## GaCrF5 in C2/c
r²SCAN+U results
mean Ga Bader volume: 6.3 Å^3
mean Cr Bader volume: 10.9 Å^3
mean F Bader volume: 14.5 Å^3

## TmZn3 in Pnma
DFT-r2SCAN results
mean Tm Bader volume: 16.2 Å^3
mean Zn Bader volume: 17.8 Å^3